PBE run on NaZnAs in P4/nmm finished: net moment = 0.00 μB/atom
r²SCAN run on ordered Hf0.25Zr0.75O2 in I-42m finished: net moment = 0.00 μB/atom
r²SCAN run on CdSO4 (anhydrous cadmium sulfate) in I-4 finished: net moment = 0.00 μB/atom
r2SCAN+U run on CsMnF2 in Cmcm (remark: the magnetic order is undecided) finished: net moment = 1.11 μB/atom